Ba2TiSnO6 (P4/mmm), -1% biaxial strain in the (110) plane; rigid-ion Morse (force field); strain energy 2.806 meV/atom; ⟨σ∥⟩ (tension positive) -3.397 GPa
CdAg7 (Cmmm), (010) biaxial strain, ε = -2%; GFN1-xTB (tight binding); strain energy 4.084 meV/atom; ⟨σ∥⟩ (tension positive) -2.025 GPa
NaCuSe (P4/nmm), +2.4% biaxial strain in the (110) plane; PET-MAD-S 1.6+D3(BJ) (machine-learned potential); strain energy 4.873 meV/atom; ⟨σ∥⟩ (tension positive) 1.679 GPa
Ga6Te3Se2S, atomically thin sheet, uniaxial strain εxx = +6%, x ∥ shortest lattice vector; r2SCAN meta-GGA; strain energy 23.16 meV/atom; uniaxial membrane stress (negative in compression) 3.553 N/m
ordered Si0.5Ge0.125Sn0.375 (P2), +3% [010] uniaxial strain; GFN1-xTB (tight binding); strain energy 3.741 meV/atom; uniaxial stress (+ tensile, − compressive) 1.539 GPa
ordered Zr0.5Ti0.5S2 (P-3m1), (0001) biaxial strain, ε = -2.4%; DFT-LDA; strain energy 12.59 meV/atom; ⟨σ∥⟩ (tension positive) -4.664 GPa
ordered Ge0.25Si0.75 (Fmm2), (100) biaxial strain, ε = +1%; DFT (PBE); strain energy 2.231 meV/atom; ⟨σ∥⟩ (tension positive) 1.584 GPa
ordered Cd0.5Zn0.5O (Pmc2_1), +2% [001] uniaxial strain; DFT-LDA; strain energy 1.580 meV/atom; uniaxial stress (+ tensile, − compressive) 1.978 GPa
Ta2AsP (Imm2), +0.75% uniaxial strain along [100]; DFT (PBE); strain energy 0.626 meV/atom; uniaxial stress (+ tensile, − compressive) 1.717 GPa
Ir4KO8 (I4/m), +1% [001] uniaxial strain; MACE-MPA-0 (machine-learned potential); strain energy 0.779 meV/atom; uniaxial stress (+ tensile, − compressive) 2.028 GPa
TlSe (P6_3/mmc), (0001) biaxial strain, ε = +0.5%; PET-OMAD-S (machine-learned potential); strain energy 0.323 meV/atom; ⟨σ∥⟩ (tension positive) 0.318 GPa
pilsenite (Bi4Te3), +3% biaxial (0001) strain at constant perpendicular cell length; DFT (PBE); strain energy 15.43 meV/atom; ⟨σ∥⟩ (tension positive) 2.152 GPa
NaNO2 (Imm2), (100) biaxial strain, ε = -3.6%; PBE+D4; strain energy 7.454 meV/atom; ⟨σ∥⟩ (tension positive) -2.611 GPa
SnPbO2, atomically thin sheet, ε_biax = +3.2% in plane; SevenNet-l3i5 (machine-learned potential); strain energy 13.13 meV/atom; average in-plane stress (tensile positive) 1.578 N/m
LuAgV4O12 (P-1), +1% biaxial strain in the (001) plane, other dimensions held; MACE-MPA-0 (machine-learned potential); strain energy 1.613 meV/atom; ⟨σ∥⟩ (tension positive) 1.600 GPa
Ni3AgIn6 (P3m1), -3.6% biaxial strain in the (11-20) plane, other dimensions held; PET-MAD-S 1.6 (machine-learned potential); strain energy 36.25 meV/atom; ⟨σ∥⟩ (tension positive) -9.709 GPa
ordered ZrSe1.5S0.5 (Cm), (100) biaxial strain, ε = +1%; DFT-LDA; strain energy 2.148 meV/atom; ⟨σ∥⟩ (tension positive) 1.468 GPa
Fe5Co2Pd2Ni (Amm2), -1% uniaxial strain along [100]; MACE-MPA-0 (machine-learned potential); strain energy 0.400 meV/atom; uniaxial stress (+ tensile, − compressive) -1.024 GPa
SnSi5 (I-4m2), -3.6% uniaxial deformation along [100], cell otherwise fixed; GFN1-xTB (tight binding); strain energy 14.01 meV/atom; uniaxial stress (+ tensile, − compressive) -5.438 GPa
TiZrBa2O6 (P4/mmm), +0.8% [001] uniaxial strain; rigid-ion Morse (force field); strain energy 0.671 meV/atom; uniaxial stress (+ tensile, − compressive) 1.917 GPa
4H-SiC, (0001) biaxial strain, ε = -0.8%; SevenNet-0 (machine-learned potential); strain energy 2.073 meV/atom; ⟨σ∥⟩ (tension positive) -4.026 GPa
AlY2Si2 (Immm), +1.5% [010] uniaxial strain; PET-OMAD-S (machine-learned potential); strain energy 1.674 meV/atom; uniaxial stress (+ tensile, − compressive) 1.744 GPa
Ge3Si2C7 (Cm), (100) biaxial strain, ε = +1.2%; PET-MAD-S 1.6 (machine-learned potential); strain energy 3.719 meV/atom; ⟨σ∥⟩ (tension positive) 4.287 GPa
ZnTe (F-43m), +3% biaxial strain in the (001) plane, other dimensions held; r2SCAN meta-GGA; strain energy 16.71 meV/atom; ⟨σ∥⟩ (tension positive) 2.871 GPa
ordered Sc0.8Al0.2N (I4/mmm), -1% [100] uniaxial strain; DFT (PBE); strain energy 1.411 meV/atom; uniaxial stress (+ tensile, − compressive) -3.927 GPa
CsCl-type CsI, (110) biaxial strain, ε = -3.6%; SCAN; strain energy 11.99 meV/atom; ⟨σ∥⟩ (tension positive) -1.199 GPa
MoSSe, atomically thin sheet, ε_biax = -3% in plane; SCAN; strain energy 28.02 meV/atom; average in-plane stress (tensile positive) -5.340 N/m
GaMnCu2Se4 (I-4), (001) biaxial strain, ε = -1.6%; PET-OMat-S (machine-learned potential); strain energy 1.875 meV/atom; ⟨σ∥⟩ (tension positive) -0.831 GPa
RuNiCl6, sheet, -0.5% biaxial strain in its plane; DFT (PBEsol); strain energy 0.599 meV/atom; average in-plane stress (tensile positive) -0.307 N/m
ordered Si0.5Ge0.5 (Iba2), (001) biaxial strain, ε = +1.2%; Tersoff (force field); strain energy 2.457 meV/atom; ⟨σ∥⟩ (tension positive) 1.667 GPa
hexagonal-diamond Ge (P6_3/mmc), (0001) biaxial strain, ε = -1%; GFN1-xTB (tight binding); strain energy 2.315 meV/atom; ⟨σ∥⟩ (tension positive) -1.527 GPa
ordered GaTe0.5Se0.5 (P-3m1), -1.2% [0001] uniaxial strain; r2SCAN+D4; strain energy 0.333 meV/atom; uniaxial stress (+ tensile, − compressive) -0.148 GPa